Simulation summary

Task: estimate the MACE-MPA-0 (machine-learned potential) result for NbVW2 intermetallic (space group Fm-3m).
Answer: Hill-averaged shear modulus G_H 82.05 GPa, isotropic Young's modulus in the Voigt–Reuss–Hill (VRH) scheme 224.2 GPa, elastic stiffness constant C11 464.2 GPa, elastic stiffness constant C12 186.8 GPa, elastic stiffness constant C44 56.91 GPa and Hill-averaged Poisson ratio 0.366

Task: estimate the PET-OMat-S (machine-learned potential) result for YRu2GeP (space group I4mm).
Answer: Hill-averaged shear modulus G_H 77.14 GPa, isotropic Young's modulus in the Voigt–Reuss–Hill (VRH) scheme 197.2 GPa, elastic stiffness constant C11 265.3 GPa, elastic stiffness constant C12 111.4 GPa, elastic stiffness constant C13 92.35 GPa and elastic stiffness constant C33 220.4 GPa

Task: estimate the PET-OMAD-S (machine-learned potential) result for the potassium lithium sulfide KLiS (space group P4/nmm).
Answer: Hill-averaged shear modulus G_H 18.11 GPa, isotropic Young's modulus in the Voigt–Reuss–Hill (VRH) scheme 44.96 GPa, elastic stiffness constant C11 55.12 GPa, elastic stiffness constant C12 14.15 GPa, elastic stiffness constant C13 19.63 GPa and elastic stiffness constant C33 44.39 GPa

Q: What does DFT (PBEsol) give for LiScAuIn intermetallic (space group F-43m)?
A: The Hill-averaged shear modulus G_H is 53.35 GPa, the isotropic Young's modulus in the Voigt–Reuss–Hill (VRH) scheme is 134.3 GPa, the elastic stiffness constant C11 is 128.1 GPa, the elastic stiffness constant C12 is 75.34 GPa and the elastic stiffness constant C44 is 85.22 GPa.

Q: What does PET-MAD-S 1.6 (machine-learned potential) give for the calcium lead selenide CaPbSe2 (space group R-3m)?
A: The Hill-averaged shear modulus G_H is 30.67 GPa, the isotropic Young's modulus in the Voigt–Reuss–Hill (VRH) scheme is 76.21 GPa, the elastic stiffness constant C11 is 85.65 GPa, the elastic stiffness constant C12 is 25.43 GPa, the elastic stiffness constant C13 is 34.96 GPa and the elastic stiffness constant C33 is 82.27 GPa.

Task: estimate the PET-OMat-S (machine-learned potential) result for Li2CaZnSb2 (space group P-4m2).
Answer: Hill-averaged shear modulus G_H 15.69 GPa, isotropic Young's modulus in the Voigt–Reuss–Hill (VRH) scheme 40.84 GPa, elastic stiffness constant C11 58.81 GPa, elastic stiffness constant C12 21.42 GPa, elastic stiffness constant C13 21.79 GPa and elastic stiffness constant C33 60.83 GPa

Task: estimate the SevenNet-0 (machine-learned potential) result for TiMoRu3Co3 intermetallic (space group P-4m2).
Answer: Hill-averaged shear modulus G_H 34.54 GPa, isotropic Young's modulus in the Voigt–Reuss–Hill (VRH) scheme 98.54 GPa, elastic stiffness constant C11 244.2 GPa, elastic stiffness constant C12 214.1 GPa, elastic stiffness constant C13 211.3 GPa and elastic stiffness constant C33 244.1 GPa

Task: estimate the r2SCAN meta-GGA result for Ca2AuBi intermetallic (space group Fm-3m).
Answer: Hill-averaged shear modulus G_H 26.08 GPa, isotropic Young's modulus in the Voigt–Reuss–Hill (VRH) scheme 65.88 GPa, elastic stiffness constant C11 100.2 GPa, elastic stiffness constant C12 19.35 GPa and elastic stiffness constant C44 19.31 GPa

Task: estimate the PET-MAD-S 1.6+D3(BJ) (machine-learned potential) result for the lithium lutetium sulfide LiLuS2 (space group I41/amd).
Answer: Hill-averaged shear modulus G_H 46.45 GPa, isotropic Young's modulus in the Voigt–Reuss–Hill (VRH) scheme 111.0 GPa, elastic stiffness constant C11 176.5 GPa, elastic stiffness constant C12 30.14 GPa, elastic stiffness constant C13 22.17 GPa and elastic stiffness constant C33 81.69 GPa

Q: What does MACE-MPA-0 (machine-learned potential) give for HfTaAu intermetallic (space group P4/nmm)?
A: The Hill-averaged shear modulus G_H is 60.03 GPa, the isotropic Young's modulus in the Voigt–Reuss–Hill (VRH) scheme is 161.1 GPa, the elastic stiffness constant C11 is 205.6 GPa, the elastic stiffness constant C12 is 145.1 GPa, the elastic stiffness constant C13 is 144.5 GPa and the elastic stiffness constant C33 is 256.3 GPa.

Task: estimate the DFT (PBEsol) result for CaB2Se4 (space group Cccm).
Answer: Hill-averaged shear modulus G_H 28.24 GPa, isotropic Young's modulus in the Voigt–Reuss–Hill (VRH) scheme 69.92 GPa, Hill-averaged Poisson ratio 0.238, speed of sound (longitudinal, polycrystalline) 4.314 km s⁻¹ and v_t (polycrystal) 2.530 km s⁻¹

Q: What does PET-OMat-S (machine-learned potential) give for the zirconium niobium titanium nitride ZrNbTi2N4 (space group Pmm2)?
A: The Hill-averaged shear modulus G_H is 124.3 GPa, the isotropic Young's modulus in the Voigt–Reuss–Hill (VRH) scheme is 320.9 GPa, the Hill-averaged Poisson ratio is 0.291, the speed of sound (longitudinal, polycrystalline) is 7.998 km s⁻¹, the v_t (polycrystal) is 4.340 km s⁻¹ and the Debye characteristic temperature from elastic data is 657.0 K.

Q: What does r2SCAN meta-GGA give for chalcopyrite CuBSe2?
A: The Hill-averaged shear modulus G_H is 54.38 GPa, the isotropic Young's modulus in the Voigt–Reuss–Hill (VRH) scheme is 137.7 GPa, the elastic stiffness constant C11 is 151.3 GPa, the elastic stiffness constant C12 is 69.44 GPa, the elastic stiffness constant C13 is 75.20 GPa and the elastic stiffness constant C33 is 139.7 GPa.

Q: What does MACE-MPA-0 (machine-learned potential) give for Ti2MoNbRu4 intermetallic (space group P4/mmm)?
A: The Hill-averaged shear modulus G_H is 38.90 GPa, the isotropic Young's modulus in the Voigt–Reuss–Hill (VRH) scheme is 110.3 GPa, the elastic stiffness constant C11 is 287.2 GPa, the elastic stiffness constant C12 is 167.7 GPa, the elastic stiffness constant C13 is 216.0 GPa and the elastic stiffness constant C33 is 235.7 GPa.

Task: estimate the SevenNet-0 (machine-learned potential) result for ordered Hf0.5Zr0.5N (space group P-3m1).
Answer: Hill-averaged shear modulus G_H 106.3 GPa, isotropic Young's modulus in the Voigt–Reuss–Hill (VRH) scheme 280.6 GPa, elastic stiffness constant C11 387.7 GPa, elastic stiffness constant C12 193.0 GPa, elastic stiffness constant C13 174.8 GPa and elastic stiffness constant C33 484.2 GPa

Task: estimate the DFT (PBEsol) result for KInMoWO8 (space group P3m1).
Answer: Hill-averaged shear modulus G_H 15.91 GPa, isotropic Young's modulus in the Voigt–Reuss–Hill (VRH) scheme 40.83 GPa, ω_max(Γ) of the simulation cell 995.1 cm⁻¹, excess enthalpy over a mechanical mixture of P-3m1 KInMo2O8 and P-3m1 KInW2O8 0.105 meV atom⁻¹, Hill-averaged Poisson ratio 0.283 and speed of sound (longitudinal, polycrystalline) 3.477 km s⁻¹

Q: What does MACE-MPA-0 (machine-learned potential) give for LaEr2In (space group P4/mmm)?
A: The Hill-averaged shear modulus G_H is 27.72 GPa, the isotropic Young's modulus in the Voigt–Reuss–Hill (VRH) scheme is 70.56 GPa, the elastic stiffness constant C11 is 86.11 GPa, the elastic stiffness constant C12 is 24.24 GPa, the elastic stiffness constant C13 is 42.41 GPa and the elastic stiffness constant C33 is 75.83 GPa.

Task: estimate the PET-OMat-S (machine-learned potential) result for Au4PdIn intermetallic (space group C2/m).
Answer: Hill-averaged shear modulus G_H 17.73 GPa, isotropic Young's modulus in the Voigt–Reuss–Hill (VRH) scheme 50.76 GPa, Hill-averaged Poisson ratio 0.431, speed of sound (longitudinal, polycrystalline) 3.085 km s⁻¹, v_t (polycrystal) 1.071 km s⁻¹ and Debye characteristic temperature from elastic data 138.1 K

Task: estimate the DFT (PBEsol) result for Hf3Pt3Ge2C (space group I-4m2).
Answer: Hill-averaged shear modulus G_H 31.02 GPa, isotropic Young's modulus in the Voigt–Reuss–Hill (VRH) scheme 87.59 GPa, elastic stiffness constant C11 234.9 GPa, elastic stiffness constant C12 105.2 GPa, elastic stiffness constant C13 153.9 GPa and elastic stiffness constant C33 195.1 GPa

Q: What does DFT (PBEsol) give for Sc2CF2 (space group P-3m1)?
A: The Hill-averaged shear modulus G_H is 43.03 GPa, the isotropic Young's modulus in the Voigt–Reuss–Hill (VRH) scheme is 101.0 GPa, the elastic stiffness constant C11 is 255.7 GPa, the elastic stiffness constant C12 is 61.69 GPa and the elastic stiffness constant C13 is 22.68 GPa.

Q: What does DFT (PBEsol) give for Ag2HgSiTe4 (space group Pmn21)?
A: The Hill-averaged shear modulus G_H is 15.05 GPa, the isotropic Young's modulus in the Voigt–Reuss–Hill (VRH) scheme is 40.78 GPa, the Hill-averaged Poisson ratio is 0.355, the speed of sound (longitudinal, polycrystalline) is 3.209 km s⁻¹, the v_t (polycrystal) is 1.522 km s⁻¹ and the Debye characteristic temperature from elastic data is 163.2 K.

Q: What does SevenNet-l3i5 (machine-learned potential) give for the barium strontium gallium oxide BaSrGa4O8 (space group F-43m)?
A: The Hill-averaged shear modulus G_H is 14.50 GPa, the isotropic Young's modulus in the Voigt–Reuss–Hill (VRH) scheme is 41.92 GPa, the ω_max(Γ) of the simulation cell is 672.2 cm⁻¹ and the Hill-averaged Poisson ratio is 0.446.

Task: estimate the PET-OMat-S (machine-learned potential) result for the yttrium silver aluminum silicide Y3AgAl3Si2 (space group P-62m).
Answer: Hill-averaged shear modulus G_H 49.87 GPa, isotropic Young's modulus in the Voigt–Reuss–Hill (VRH) scheme 125.7 GPa, elastic stiffness constant C11 136.7 GPa, elastic stiffness constant C12 63.74 GPa, elastic stiffness constant C13 56.28 GPa and elastic stiffness constant C33 161.1 GPa

Q: What does PET-OMAD-S (machine-learned potential) give for the lanthanum iridium gallium nitride LaIrGaN (space group P4/nmm)?
A: The Hill-averaged shear modulus G_H is 45.88 GPa, the isotropic Young's modulus in the Voigt–Reuss–Hill (VRH) scheme is 123.2 GPa, the elastic stiffness constant C11 is 185.7 GPa, the elastic stiffness constant C12 is 78.92 GPa, the elastic stiffness constant C13 is 103.0 GPa and the elastic stiffness constant C33 is 251.9 GPa.